Computed values

Crystal; Case; Theory; Remark; r(Co···C) of the scissile bond in the transition structure [Å]; Absolute value of the transition-state imaginary frequency, frozen slab [cm-1]; q_ads(TS), net Bader charge [e]; Zero-point vibrational energy correction to the forward reaction barrier [eV]
the reaction CoCp(CO)2* → CoCp(CO)* + CO* on Si-terminated CoSi2(111) precovered with 3.4 (Cp) per nm²; 1.49 nm² cell; rev-vdW-DF2; "the barrier may be far too high, as the path may not begin at the reactant's lowest pose; the layer rearranges into a higher form than its reference, and a lower one may exist; the search may have missed a lower arrangement of the layer"; 2.65; 242; -1.06; -0.06